Computed values

Na$_2$BeS$_2$ (space group No. 72)
functional: r²SCAN
average high-frequency dielectric constant: 3.709
n$_{avg}$ (long-wavelength limit, mean over directions): 1.926

ScCuTe2 (space group P-421m)
functional: r2SCAN+D3(BJ)
remark: doubtful
average high-frequency dielectric constant: 14.07
n$_{avg}$ (long-wavelength limit, mean over directions): 3.751